With rev-vdW-DF2, we obtain for a (010) film of CoCuSi2 (about 11 Å thick (on the ordered crystal's own axes), with Ag for the outermost Cu) an electronic density of states near the Fermi level (within about 0.2 eV) of 0.457 states/eV per atom.

Calculations on chalcopyrite AGS(110) surface (8.2 Å film) with PET-MAD-S 1.6 (machine-learned potential) yield a γ_surf of 0.5 J m⁻².

Calculations on Pt replacing Ni in nickel monosilicide [Pmmn] (1 in 16) with DFT-LDA yield an electronic density of states near the Fermi level (within about 0.4 eV) of 0.276 states/eV per atom.

Calculations on GaNbC₂ [P6₃mc] with r2SCAN meta-GGA yield a calculated widest DOS gap near the Fermi level EF of 0.499 eV and a calculated energy gap between occupied and unoccupied states of 0.499 eV.

With LAK, we obtain for Pb₃Se₂Te(100) surface [Immm] (4.5 Å film) an EA of 3.4 eV.

Calculations on a 2D sheet of Ge₂MnTe₄ [R3m] (1 layer) with DFT-LDA (remark: doubtful) yield a work function φ of 4.9 eV.

Calculations on Ti₂HfVGe₄Si₄ [C222] with DFT (PBEsol) yield an electronic density of states near the Fermi level (within about 0.4 eV) of 0.319 states/eV per atom and a formation energy referenced to the F222 phases of TiVGe₂Si₂ and TiHfGe₂Si₂ of -3.308 meV atom⁻¹.

With DFT (PBE), we obtain for the (001) surface of Mo4GaS8 [F-43m] (14.7 Å film) a γ_surf of 0.4 J m⁻².